DFT results

When a Zr(Ta) center in rhombohedral TiTaC2 in R-3m (on 1 of 7 sublattice sites) is calculated with PET-OMat-S (machine-learned potential), the substitution energy is -0.22 eV.